Computed values

Task: estimate the LAK on r²SCAN geometries result for an O atom (bonded to 1 In, 1 Ga and 2 Zn; 2.90 Å from the defect) at interstitial H (charge -1; as a hydroxyl; nearest metals Ga at 2.4 Å, Ga at 2.5 Å, Zn at 2.5 Å, Ga at 2.6 Å and In at 2.7 Å) in amorphous InGaZnO4 generated with a cooling rate of 3 K/ps (remark: such values missed their lab check; a learned potential made the glass; metals trap two of the electrons, and in HSE06 such forms are almost never as stable as charge +1; includes a lasting rearrangement of the glass).
Answer: C_Q(¹⁷O) -3.57 MHz